With PBEsol (partly with r2SCAN force constants) + T-matrix and Boltzmann transport, we obtain for Re on Si's site in 4H-SiC in P63mc (4H polytype, hexagonal (h) Si site, charge +1, 2 unpaired electrons, no free-carrier scattering, 1e20 defects/cm³, averaged over directions) (remark: the same calculation in r2SCAN missed its lab check on dopants that give free carriers; the defect's scattering is probably a little low; leaves out scattering by the defect's spin or reorientation; from a small supercell, whose images affect the defect strongly) a lattice thermal conductivity at 300 K with a boundary scattering length of 20 nm of 24.6 W m⁻¹ K⁻¹, a lattice thermal conductivity at 300 K with a boundary scattering length of 100 nm of 50.8 W m⁻¹ K⁻¹ and a lattice thermal conductivity at 300 K with a boundary scattering length of 1000 nm of 76.5 W m⁻¹ K⁻¹.